Within DFT (PBEsol), MgAsP [I212121, No. 24] (superlattice, 1/1 stacking) is found to have a transverse wave speed cT in a polycrystalline solid of 2.392 km s⁻¹ and a Debye temperature (elastic) of 282.9 K.